First-principles data

orthorhombic Ga2AlAs3 (No. 44) ((001)-plane biaxial strain: +0.75%) was studied in HSE06@PBE, where its theoretical Eg^dir equals 1.573 eV.

Within PBE+SOC, orthorhombic MoW3 (No. 40) (remark: doubtful) is found to have a mean density of states in a window of roughly ±0.2 eV centred on EF of 0.419 states/eV per atom.